DFT results

The band of the symmetric C-H stretch of CH3 bonded to C (2 modes per cell) at the reacting site after the step AlMe2(OiPr) → AlMe(OiPr)* + Me* on Mo(110) (clean) (1.1 nm² cell) was studied in rev-vdW-DF2 (remark: not checked against measurements; the product may have lower forms), where its IR intensity per cell with the field normal to the surface equals 3.2 km/mol.

The band of the rock of CH3 bonded to C (mixed with the C-C stretch of CH3 bonded to C; rock of CH2 bonded to C and N; the 2nd highest in wavenumber of 7 such; 6 modes per cell) at the reacting site after the step O-H* + Hf(NEt2)4 → O-Hf(NEt2)3* + HNEt2 on α-cristobalite SiO2(101) with 4.9 single silanols per nm² (1.6 nm² cell) was studied in GGA-PBEsol (remark: not checked against measurements; the product may have lower forms), where its IR intensity per cell with the field normal to the surface equals 56 km/mol.

Within rev-vdW-DF2, the band of the antisymmetric deformation of CH3 bonded to Pt (mixed with the antisymmetric deformation of CH3 bonded to C; antisymmetric deformation of CH3 bonded to Ir; 5 modes per cell) at the reacting site after the step Pt(MeCp)Me3 → Pt(MeCp)Me2* + Me* on Ir(111) (clean) (1.0 nm² cell) (remark: not checked against measurements; other bonds also changed, which the equation doesn't show; the product may have lower forms) is found to have an IR intensity per cell with the field normal to the surface of 1.4 km/mol.

The band of the up-and-down vibration of H bonded to three Ru (the lower in wavenumber of 2 such; one mode per cell) at the reacting site after the step SiH2* → SiH* + H* (earlier: SiH4 dissociates at its bond to H, then the fragment gives H to the face) on bare Ru(0001) (1.0 nm² cell) was studied in r²SCAN+rVV10 (remark: not checked against measurements; one H had left the Si atom beforehand, which the equation doesn't show; the product may have lower forms), where its IR intensity per cell with the field normal to the surface equals 0.1 km/mol.

Within rev-vdW-DF2, the band of the scissor of CH2 bonded to C and Ga (2 modes per cell) at the reacting site after the step O-H* + GaEt3 → O-GaEt2* + C2H6 on (-111) facet of monoclinic HfO2 hydroxylated to 2.3 terminal and 2.3 bridging OH sites per nm² (1.3 nm² cell) (remark: not checked against measurements; the product may have lower forms) is found to have an IR intensity per cell with the field normal to the surface of 1.9 km/mol.

Within r²SCAN+rVV10, the band of the bend of OH bonded to Ga (mixed with the bend of OH bonded to two Zn; one mode per cell) at the reacting site before the step O-AlCl2* + H2O → O-AlCl(OH)* + HCl (earlier: AlCl3 monomer binds at O-H and loses Cl as HCl) on InGaZnO4 (amorphous, surface OH: 6.9 nm⁻²) (1.2 nm² cell) (remark: not checked against measurements; one small patch, and a learned potential made the glass) is found to have an IR intensity per cell with the field normal to the surface of 0.2 km/mol.

The band of the wag of NH2 bonded to Hf and Si (the lower in wavenumber of 2 such; one mode per cell) at the reacting site after the step N-H* + N-Hf(NH2)3* → (N)2Hf(NH2)2* + NH3 (earlier: HfCl4 binds at N-H and loses Cl as HCl, then NH3 replaces the grafted group's Cl with NH2, releasing HCl (three times)) on (0001) surface of β-Si3N4 bearing 6.0 NH2 and 6.0 NH per square nanometer (1.5 nm² cell) was studied in rev-vdW-DF2 (remark: not checked against measurements; the product may have lower forms; less sure, as it couples to atoms that were held), where its IR intensity per cell with the field normal to the surface equals 18 km/mol.

The band of the Al-N stretch of NH2 bonded to Al (mixed with the motion of the slab's own bonds; rock of NH2 bonded to Al; 5 modes per cell) at the reacting site after the step N-H* + HfCl4 → N-HfCl3* + HCl on AlN(10-10) passivated with one NH2 group on every outermost Al and one H atom on every outermost N (0.9 nm² cell) was studied in rev-vdW-DF2 (remark: not checked against measurements; the product may have lower forms), where its IR intensity per cell with the field normal to the surface equals 47 km/mol.

The band of the bend of SiH bonded to three Si (the higher in wavenumber of 2 such; one mode per cell) at the reacting site after the step BH3(g) + H* → BH2* + H2(g) (at a surface Ge atom next to Si) on hydrogen-covered 2×1 silicon (001) surface (2.4 nm² cell) was studied in r²SCAN+rVV10 (remark: not checked against measurements; the product may have lower forms), where its IR intensity per cell with the field normal to the surface equals 0.2 km/mol.

The band of the antisymmetric stretch of H bonded to two Si (one mode per cell) at the reacting site after the step Cl* + H* → HCl(g) (with both atoms from the first of two neighbouring top atoms that aren't dimerised (SiH-Cl and SiH-H); each site atom also has an outer H) on Ge(001)-2×1 surface with an Si top layer, H-covered apart from the reacting site (2.6 nm² cell) was studied in rev-vdW-DF2 (remark: not checked against measurements; the product may have lower forms), where its IR intensity per cell with the field normal to the surface equals 1.0 km/mol.

Within r²SCAN+rVV10, the band of the C-C stretch of CH bonded to two C (mixed with the bend of CH bonded to Al and two C; bend of CH bonded to two C and Ru; the 4th highest in wavenumber of 4 such; one mode per cell) at the reacting site after the step RuCp2 → Ru(C5H5)* + C5H5* on bare Al(111) (1.1 nm² cell) (remark: not checked against measurements; the product may have lower forms) is found to have an IR intensity per cell with the field normal to the surface of 0.0 km/mol.

Within GGA-PBEsol, the band of the bend of OH bonded to two Al (mixed with the bend of OH bonded to two Al and Ru; the lower in wavenumber of 2 such; one mode per cell) at the reacting site after the step O-H* + RuCp2 → O-Ru(C5H5)* + CpH on OH-terminated α-Al2O3(0001) with 15.3 bridging OH nm⁻² (1.4 nm² cell) (remark: not checked against measurements; the product may have lower forms; less sure, as it couples to atoms that were held) is found to have an IR intensity per cell with the field normal to the surface of 2.5 km/mol.

Within r²SCAN+rVV10, the band of the bend of CH bonded to two C and Cu (the 7th highest in wavenumber of 8 such; 2 modes per cell) at the reacting site after the step RuCp2 → Ru(C5H5)* + C5H5* on Cu(111) (clean) (0.9 nm² cell) (remark: not checked against measurements; the product may have lower forms) is found to have an IR intensity per cell with the field normal to the surface of 25 km/mol.